Calculated properties

Within rev-vdW-DF2, Cs<sub>2</sub>NaYF<sub>6</sub> (Fm-3m) is found to have a calculated min. direct gap of 7.681 eV.